DFT results

r2SCAN run on TlCuZrS3 (Cmcm) finished: mean atoms-in-molecules (AIM) basin volume for Tl = 28.2 Å³, mean atoms-in-molecules (AIM) basin volume for Cu = 12.3 Å³, mean atoms-in-molecules (AIM) basin volume for Zr = 12.4 Å³, mean atoms-in-molecules (AIM) basin volume for S = 25.7 Å³
r2SCAN run on monoclinic V4Mo2Al3C3 (No. 15) finished: mean atoms-in-molecules (AIM) basin volume for V = 10.1 Å³, mean atoms-in-molecules (AIM) basin volume for Mo = 16.1 Å³, mean atoms-in-molecules (AIM) basin volume for Al = 15.2 Å³, mean atoms-in-molecules (AIM) basin volume for C = 9.8 Å³
r2SCAN run on monoclinic Ag4AuSb (No. 6) finished: mean atoms-in-molecules (AIM) basin volume for Ag = 17.6 Å³, mean atoms-in-molecules (AIM) basin volume for Au = 20.2 Å³, mean atoms-in-molecules (AIM) basin volume for Sb = 23.3 Å³
r2SCAN+rVV10 run on C16H12N2O4S (P-1) finished: mean atoms-in-molecules (AIM) basin volume for C = 9.6 Å³, mean atoms-in-molecules (AIM) basin volume for H = 5.4 Å³, mean atoms-in-molecules (AIM) basin volume for O = 16.2 Å³, mean atoms-in-molecules (AIM) basin volume for N = 11.9 Å³, mean atoms-in-molecules (AIM) basin volume for S = 25.8 Å³
r2SCAN run on tetragonal ordered LaZn2Ga1.5Al0.5 (No. 115) finished: mean atoms-in-molecules (AIM) basin volume for La = 22.9 Å³, mean atoms-in-molecules (AIM) basin volume for Zn = 18.5 Å³, mean atoms-in-molecules (AIM) basin volume for Ga = 20.2 Å³, mean atoms-in-molecules (AIM) basin volume for Al = 14.9 Å³
r2SCAN+rVV10 run on cubic (N2H6)Cl2 (No. 205) finished: mean atoms-in-molecules (AIM) basin volume for N = 12.4 Å³, mean atoms-in-molecules (AIM) basin volume for H = 2.4 Å³, mean atoms-in-molecules (AIM) basin volume for Cl = 34.6 Å³
r2SCAN run on tetragonal Mg2Pt5CuB2 (No. 127) finished: mean atoms-in-molecules (AIM) basin volume for Mg = 5.2 Å³, mean atoms-in-molecules (AIM) basin volume for Pt = 19.5 Å³, mean atoms-in-molecules (AIM) basin volume for Cu = 10.7 Å³, mean atoms-in-molecules (AIM) basin volume for B = 7.1 Å³
r2SCAN run on YAl2N3 (Cmc21) finished: mean atoms-in-molecules (AIM) basin volume for Y = 13.7 Å³, mean atoms-in-molecules (AIM) basin volume for Al = 3.8 Å³, mean atoms-in-molecules (AIM) basin volume for N = 17.7 Å³
r2SCAN run on monoclinic Y2PtAl (No. 11) finished: mean atoms-in-molecules (AIM) basin volume for Y = 16.9 Å³, mean atoms-in-molecules (AIM) basin volume for Pt = 35.5 Å³, mean atoms-in-molecules (AIM) basin volume for Al = 24.4 Å³
r2SCAN run on rhombohedral Co7Pt6 (No. 166) finished: mean atoms-in-molecules (AIM) basin volume for Co = 9.8 Å³, mean atoms-in-molecules (AIM) basin volume for Pt = 16.8 Å³
r2SCAN+rVV10 run on tetragonal Al2SbTe4 (No. 126) finished: mean atoms-in-molecules (AIM) basin volume for Al = 8.2 Å³, mean atoms-in-molecules (AIM) basin volume for Sb = 31.3 Å³, mean atoms-in-molecules (AIM) basin volume for Te = 44.7 Å³
r2SCAN run on tetragonal CaFe2Si2 (No. 139) finished: mean atoms-in-molecules (AIM) basin volume for Ca = 12.5 Å³, mean atoms-in-molecules (AIM) basin volume for Fe = 14.0 Å³, mean atoms-in-molecules (AIM) basin volume for Si = 19.3 Å³
r2SCAN run on YNi12 (I4/mmm) finished: mean atoms-in-molecules (AIM) basin volume for Y = 13.5 Å³, mean atoms-in-molecules (AIM) basin volume for Ni = 11.7 Å³
r2SCAN run on rhombohedral BaPdAgAu (No. 160) finished: mean atoms-in-molecules (AIM) basin volume for Ba = 28.6 Å³, mean atoms-in-molecules (AIM) basin volume for Pd = 24.2 Å³, mean atoms-in-molecules (AIM) basin volume for Ag = 23.2 Å³, mean atoms-in-molecules (AIM) basin volume for Au = 27.1 Å³
r2SCAN run on tetragonal MnNi9Sb2 (No. 123) finished: mean atoms-in-molecules (AIM) basin volume for Mn = 10.3 Å³, mean atoms-in-molecules (AIM) basin volume for Ni = 11.5 Å³, mean atoms-in-molecules (AIM) basin volume for Sb = 16.1 Å³
r2SCAN run on Ti2CoPt9 (P4/mmm) finished: mean atoms-in-molecules (AIM) basin volume for Ti = 8.7 Å³, mean atoms-in-molecules (AIM) basin volume for Co = 10.1 Å³, mean atoms-in-molecules (AIM) basin volume for Pt = 16.8 Å³
r2SCAN+U run on Sr6Mn3RuO14 (Amm2) finished: mean atoms-in-molecules (AIM) basin volume for Sr = 15.8 Å³, mean atoms-in-molecules (AIM) basin volume for Mn = 6.8 Å³, mean atoms-in-molecules (AIM) basin volume for Ru = 9.4 Å³, mean atoms-in-molecules (AIM) basin volume for O = 12.6 Å³
r2SCAN+U+rVV10 run on WSCl4 (P-1) finished: mean atoms-in-molecules (AIM) basin volume for W = 12.1 Å³, mean atoms-in-molecules (AIM) basin volume for S = 28.7 Å³, mean atoms-in-molecules (AIM) basin volume for Cl = 28.2 Å³
r2SCAN run on monoclinic Y4ZnPSe2 (No. 10) finished: mean atoms-in-molecules (AIM) basin volume for Y = 16.2 Å³, mean atoms-in-molecules (AIM) basin volume for Zn = 31.5 Å³, mean atoms-in-molecules (AIM) basin volume for P = 31.4 Å³, mean atoms-in-molecules (AIM) basin volume for Se = 32.0 Å³
r2SCAN run on tetragonal La2Ni4PtGe3 (No. 115) finished: mean atoms-in-molecules (AIM) basin volume for La = 20.3 Å³, mean atoms-in-molecules (AIM) basin volume for Ni = 14.2 Å³, mean atoms-in-molecules (AIM) basin volume for Pt = 21.1 Å³, mean atoms-in-molecules (AIM) basin volume for Ge = 17.8 Å³
r2SCAN run on TbAl2 (Fd-3m) finished: mean atoms-in-molecules (AIM) basin volume for Tb = 18.8 Å³, mean atoms-in-molecules (AIM) basin volume for Al = 20.9 Å³
r2SCAN run on orthorhombic Ni5Pt7 (No. 47) finished: mean atoms-in-molecules (AIM) basin volume for Ni = 10.8 Å³, mean atoms-in-molecules (AIM) basin volume for Pt = 15.8 Å³
r2SCAN+rVV10 run on trigonal W3Te2Se4 (No. 156) finished: mean atoms-in-molecules (AIM) basin volume for W = 15.1 Å³, mean atoms-in-molecules (AIM) basin volume for Te = 29.6 Å³, mean atoms-in-molecules (AIM) basin volume for Se = 25.4 Å³
r2SCAN+U run on Sr2Ti2O5 (Pbam) finished: mean atoms-in-molecules (AIM) basin volume for Sr = 16.0 Å³, mean atoms-in-molecules (AIM) basin volume for Ti = 10.3 Å³, mean atoms-in-molecules (AIM) basin volume for O = 13.3 Å³